DFT results

Compound & Theory & Remark & Result \\
\hline
GaN/a-Hf$_2$In$_2$O$_7$ interface & r2SCAN with hybrid band edges & a learned potential made the glass & valence band offset (VBO, barrier for holes) 1.134 eV \\
Nb$_3$Sn/CdSe (10-10) interface & DFT-r2SCAN & - & specific interfacial energy 0.68 J/m2 \\
Pt with Ca in solid solution (850 K) & DFT-r2SCAN & - & segregation energy at the most favourable site -1.666 eV; volume change per dissolved impurity atom 5.392 Å³ \\
crystalline Mo$_3$NbC$_4$ on a-ZrO$_2$ & DFT-r2SCAN & a learned potential made the glass & work function of the metal surface exposed by separating the interface 3.987 eV; work of separation W$_{sep}$ without relaxation 1.450 J/m2 \\
P63/mmc V2AlC(0001) on R-3 MnTiO3(0001) & r2SCAN+rVV10 with HSE06 band edges & this method failed a lab check: a barrier's change between two metals on one substrate & electron barrier height 0.55 eV; hole barrier height 2.81 eV \\
film of TiAl (110) on cubic ZnS (110) & r2SCAN+rVV10 & - & minimum distance across the interface d$_{min}$ 2.39 Å; interfacial dipole -0.31 eV \\
Ru (0001) bonded to YTaO$_4$ (−111) (M′-fergusonite type) & r2SCAN+rVV10 & - & equilibrium interface separation d$_{eq}$ 1.85 Å \\
film of tetragonal GeO$_2$ (100) on cubic GaN (100) & r2SCAN+rVV10 & - & W$_{sep}$ 3.36 J/m2; minimum distance across the interface d$_{min}$ 1.82 Å; interfacial dipole -1.04 eV \\
film of Ti$_2$AlN (0001) on Si$_2$N$_2$O (110) & r2SCAN+rVV10 & - & minimum distance across the interface d$_{min}$ 2.02 Å; interfacial dipole 0.73 eV \\
film of Hf$_5$Ge$_3$ (10-11) on BaCu$_2$S$_2$ (001) & r2SCAN+rVV10 & this method failed a lab check: work of separation & W$_{sep}$ 3.27 J/m2 \\
MgPSe$_3$ (0001) on a Bi$_2$O$_2$Se (112) substrate & r2SCAN+rVV10 with HSE06 band edges & - & valence band offset E$_v$(MgPSe$_3$) − E$_v$(Bi$_2$O$_2$Se) -1.47 eV \\
film of IrAs$_3$ (100) on Ca$_2$PI (10-14) & r2SCAN+rVV10 & - & W$_{sep}$ 0.92 J/m2; minimum distance across the interface d$_{min}$ 2.46 Å; interfacial dipole 1.79 eV \\
Mn$_3$Co on a-HfO$_2$ & DFT-r2SCAN & a learned potential made the glass; this method failed a lab check: effective work function on HfO₂ & effective work function 4.151 eV \\
NiGe/BeTe (110) interface & r2SCAN with HSE06 band edges & this method failed a lab check: a barrier's change between two contacts on one III–V crystal; this method failed a lab check: a barrier's change between two nitrides or other such compounds on Si or Ge & electron barrier height 1.76 eV; hole barrier height 0.65 eV \\
film of TaTe$_4$ (110) on Ta$_3$B$_2$ (100) & r2SCAN+rVV10 & - & W$_{sep}$ 2.56 J/m2; minimum distance across the interface d$_{min}$ 2.39 Å; Φ(TaTe$_4$) − Φ(Ta$_3$B$_2$) 0.42 eV \\
Fd-3m LiGa(100) on Fm-3m PmPo(100) & r2SCAN+rVV10 & - & W$_{sep}$ 1.05 J/m2; minimum distance across the interface d$_{min}$ 2.90 Å; Φ(LiGa) − Φ(PmPo) 0.41 eV \\